Simulation summary

## TiCrAs (space group No. 189)
r²SCAN results
ρλ along the worst axis: 38.0 ×10⁻¹⁶ Ω m²
spin polarization of the current: -6 %

## Ti<sub>5</sub>FeSb<sub>2</sub> (space group No. 140)
r²SCAN results
ρλ along the worst axis: 26.0 ×10⁻¹⁶ Ω m²
spin polarization of the current: -28 %

## PtIn<sub>4</sub> (space group No. 139)
r²SCAN results
ρλ along the worst axis: 11.3 ×10⁻¹⁶ Ω m²

## LaPd<sub>2</sub>SbAs (space group No. 129)
r²SCAN results
ρλ along the worst axis: 57.1 ×10⁻¹⁶ Ω m²

## La<sub>5</sub>Zn<sub>2</sub>In<sub>5</sub> (space group No. 12)
r²SCAN results
ρλ along the worst axis: 60.3 ×10⁻¹⁶ Ω m²

## Ca2PtAu2 (space group C2/m)
r²SCAN results
ρλ along the worst axis: 36.1 ×10⁻¹⁶ Ω m²

## NbCrGe (space group P-62m)
r²SCAN results
ρλ along the worst axis: 36.9 ×10⁻¹⁶ Ω m²
spin polarization of the current: -11 %

## BaZn<sub>2</sub>AlSn (space group No. 107)
r²SCAN results
ρλ along the worst axis: 20.1 ×10⁻¹⁶ Ω m²

## SrRh<sub>3</sub>Si<sub>2</sub> (space group No. 74)
r²SCAN results
ρλ along the worst axis: 51.9 ×10⁻¹⁶ Ω m²

## La<sub>5</sub>Cu<sub>2</sub>Au<sub>3</sub>Al<sub>15</sub> (space group No. 107)
r²SCAN results
ρλ along the worst axis: 32.1 ×10⁻¹⁶ Ω m²

## Sr<sub>2</sub>Mg<sub>5</sub>Al<sub>5</sub> (space group No. 47)
r²SCAN results
ρλ along the worst axis: 21.9 ×10⁻¹⁶ Ω m²

## ScZr2Ti2 (space group P4/mbm)
r²SCAN results
ρλ along the worst axis: 22.5 ×10⁻¹⁶ Ω m²